Calculated properties

* Zn0.9375Mg0.0625Se/AlP on GaAs0.4125P0.5875(110): HSE06 + spin-orbit coupling (remark: this method failed a lab check: barrier for electrons) conduction-band offset (AlP minus Zn$_{0.9375}$Mg$_{0.0625}$Se) -0.229 eV
* In0.25Ga0.75As0.6875Sb0.3125/In0.3125Ga0.6875As0.5Sb0.5 on InP(001): HSE06 + spin-orbit coupling conduction-band offset (In$_{0.3125}$Ga$_{0.6875}$As$_{0.5}$Sb$_{0.5}$ minus In$_{0.25}$Ga$_{0.75}$As$_{0.6875}$Sb$_{0.3125}$) 0.117 eV, valence-band offset (In$_{0.25}$Ga$_{0.75}$As$_{0.6875}$Sb$_{0.3125}$ minus In$_{0.3125}$Ga$_{0.6875}$As$_{0.5}$Sb$_{0.5}$) -0.198 eV, calculated bandgap of In$_{0.25}$Ga$_{0.75}$As$_{0.6875}$Sb$_{0.3125}$ 0.550 eV, calculated bandgap of In$_{0.3125}$Ga$_{0.6875}$As$_{0.5}$Sb$_{0.5}$ 0.469 eV
* In$_{0.875}$Ga$_{0.125}$As/AlAs$_{0.25}$Sb$_{0.75}$ heterojunction, strained to In$_{0.375}$Al$_{0.625}$As (001): HSE06 + spin-orbit coupling conduction-band offset (AlAs$_{0.25}$Sb$_{0.75}$ minus In$_{0.875}$Ga$_{0.125}$As) 0.943 eV, valence-band offset (In$_{0.875}$Ga$_{0.125}$As minus AlAs$_{0.25}$Sb$_{0.75}$) -0.159 eV, calculated bandgap of In$_{0.875}$Ga$_{0.125}$As 0.376 eV, calculated bandgap of AlAs$_{0.25}$Sb$_{0.75}$ 1.16 eV
* K$_{0.5}$Na$_{0.5}$SbO$_{3}$/SrTiO$_{3}$ heterojunction, strained to La$_{0.5}$Y$_{0.5}$Ga$_{0.25}$Sc$_{0.75}$O$_{3}$ (001): a dielectric-dependent hybrid + spin-orbit coupling (remark: this method failed a lab check: barrier for electrons) conduction-band offset (SrTiO$_{3}$ minus K$_{0.5}$Na$_{0.5}$SbO$_{3}$) 2.07 eV